Computed values

h-BN (space group P63/mmc), O on N's site next to Si on B's site, at the measured lattice, charge -2 / r2SCAN (remark: such values missed their lab check, which had only other elements) / initial-state ΔEB(B 1s), defective minus perfect crystal, for a single atom 1.9 Å from the defect centre (lower signed value of 2 site types there) -1.78 eV / initial-state B 1s core-level shift (CLS, binding-energy scale) from pristine bulk for one atom in the shell 1.9 Å from the defect center, higher in value of the shell's 2 site classes -0.88 eV / initial-state ΔBE(B 1s) vs. defect-free crystal (single atom at r = 2.5 Å from defect center) -1.49 eV / initial-state ΔBE(B 1s) vs. defect-free crystal (single atom at r = 2.9 Å from defect center) -1.39 eV / initial-state ΔBE(B 1s) vs. defect-free crystal (single atom at r = 3.0 Å from defect center) -2.38 eV / initial-state ΔBE(B 1s) vs. defect-free crystal (single atom at r = 3.1 Å from defect center) -1.15 eV